DFT results

Calculations on NbMn2P12 (space group C2/c) with DFT-r2SCAN yield a ΔEf of -0.39 eV per atom.